[transition-state theory on optB88-vdW//r2SCAN+rVV10] clean Cu(111), (2,4-dimethylpentadienyl)(ethylcyclopentadienyl)ruthenium adsorbed on a full inhibitor layer of butanethiol (bound by BuSH → C4H9S* + ½ H2; 6.1 per nm²), less one molecule per cell,, in-plane cell area 1.48 nm², pressure of the gas 10 Pa (remark: not checked against measurements; with estimated vibrations): log10(equilibrium coverage) of the molecularly adsorbed species at 250 °C, as a fraction of sites and with reactions neglected = -7.8
[transition-state theory on HSE06-D3(BJ)//r2SCAN+rVV10] amorphous HfO2 with 6.7 OH per nm², HfCl4 adsorbed on a full inhibitor layer of pinacolborane (bound by HBpin + H* → BC6H12O2* + H2; 3.3 per nm²), 1.19 nm² cell, gas at 10 Pa (remark: not checked against measurements; one patch of a glass that a learned potential made; with estimated vibrations): log10(equilibrium coverage) of the molecularly adsorbed species at 250 °C, as a fraction of sites and with reactions neglected = -8.5